Computed values

Crystal	Symmetry	Functional	Enthalpy of formation [eV per atom]
RbCs₂TeH	P4/mmm	PBEsol	-0.69
Hg₆S₃Se₂Te	P3m1	PBEsol	-0.17
Sr2Al3Zn	R-3m	MACE-MPA-0 (machine-learned potential)	-0.24
Ti₄Cu	I4/m	SOGGA	0.00
RbBa₂O₆At	R-3	BEEF-vdW	-1.75
WTa₂Ru₅	Fmm2	PET-OMAD-S (machine-learned potential)	-0.14
ordered Ta₀.₅Nb₀.₅N	P-6	r2SCAN	-1.35
Ba₃Br₂Cl₄	Amm2	r2SCAN+D3(BJ)-ATM	-2.89